α-cristobalite SiO2(101) with 4.9 single silanols per nm², band of the torsion of OH bonded to Hf (one mode per cell) at the reacting site after the step Hf-O-H* + Ti(OMe)4 → Hf-O-Ti(OMe)3* + MeOH (earlier: HfCl4 binds at O-H and loses Cl as HCl, then H2O replaces the grafted group's Cl with OH, releasing HCl (three times)), 1.6 nm² cell; GGA-PBEsol (remark: not checked against measurements; the product may have lower forms; less sure, as it couples to atoms that were held); IR intensity per cell with the field normal to the surface 1.6 km/mol